When MoVS3Se (space group P3m1, no. 156) (under biaxial strain of -3.6% in the (0001) plane) is calculated with WC, the average DOS within approximately ±0.2 eV of the Fermi level is 0.510 states/eV per atom and the maximum atom-resolved spin moment is 0.001 μ_B.
We ran PW91 on gamma-Nb4N3 (under biaxial strain of +2% in the (001) plane) and found that its average DOS within approximately ±0.2 eV of the Fermi level is 0.421 states/eV per atom.